Calculated properties

Cd2SiTe4 (I-42m, tetragonal) by DFT (PBEsol) (remark: without LO-TO splitting) -> highest phonon wavenumber at q = 0 (without LO–TO splitting) 359 cm-1
AgCuCdSiSe4 (I-4, tetragonal) by hybrid DFT (HSE06) -> theoretical VBM–CBM gap 1.37 eV